{"formula": "perovskite SrTiO3 with 1 La for Sr and 1 Al for Ti in 4 formula units", "case": "lowest arrangement found, (001) film clamped to the lattice of SrMoO3, space group P1, pseudocubic axes a ≤ b, single domain at 0 K and fixed strain", "xc": "LDA", "remark": "the same calculation in r2SCAN+rVV10 missed its lab check; for one orientation of the dopants; the cell is polar, so this may be a frozen ferroelectric's response; omits the quantum motion that keeps real SrTiO3 non-polar", "lowest eigenvalue of ε(0)": 46.1, "principal static dielectric constant ε2 (ε1 ≤ ε2 ≤ ε3)": 121, "largest principal static dielectric constant": 178}